DFT results

With rev-vdW-DF2, we obtain for CCHCHCC(CHC)CHO adsorbed on Ru(10-15) a shortest bond from adsorbate C to surface Ru of 2.00 Å, a shortest bond from adsorbate O to surface Ru of 2.03 Å, a longest C-C bond length within the adsorbate of 1.49 Å and a C-O bond length within the adsorbate of 1.34 Å.